First-principles data

crystal	symmetry	case	functional	remark	vacuum work function [eV]
Sr2Cu	I4/mcm	(100) facet, d_slab = 11.4 Å	DFT (PBEsol)	doubtful: the cells may differ in a second way, such as a distortion that only some of them made, so their differences needn't come from the stated change	2.49
Ti4RuAlN2	P-6m2	(11-20) facet, d_slab = 7.3 Å	r²SCAN+SOC	-	3.45
MoRu7	P-6m2	(11-20) facet, d_slab = 4.1 Å	HISS	-	4.16
Y4CuIn	P21/m	(010) facet, d_slab = 7.0 Å	DFT (r2SCAN)	-	2.63
MgYAu2	P4/mmm	(110) facet, d_slab = 9.6 Å	HSE12s	-	3.50
TaWN2	Cmc21	(010) surface, 8.7 Å film	r²SCAN+D3(BJ)	-	4.58
MgPdAu6	I4/mmm	(100) surface, 4.0 Å film	DFT (r2SCAN)	-	4.98
MgVGe	P4/nmm	(100) facet, d_slab = 9.5 Å	AM05	-	3.93
MgWRh2	P4/mmm	(110) facet, d_slab = 10.1 Å	r²SCAN+SOC	-	4.45
BaCa6	R-3	(10-10) surface, 9.5 Å film	DFT (r2SCAN)	-	2.71
Nb6CP2	C2/m	(110) surface, 12.7 Å film	DFT (r2SCAN)	-	3.66
La2Ni3Ge	P-6m2	(11-20) surface, 6.1 Å film	HISS	-	3.41